## Si<sub>0.5</sub>Ge<sub>0.5</sub>(100) with Si–OH and Ge–H on every dimer, alternating sides along the dimer row, C atom (in C2H4; bonded to 2 H and C, and to Ge of the surface) of reacted C2H4 (inserted into a surface Ge-Si bond), at a coverage of 0.82/nm²
HSE06 ΔSCF on r2SCAN+rVV10 geometries results
remark: not checked against measurements; one random arrangement of the alloy; other products may be lower
C 1s binding energy shift relative to C bonded to 2 H and C in gas-phase C<sub>2</sub>H<sub>4</sub>: -2.27 eV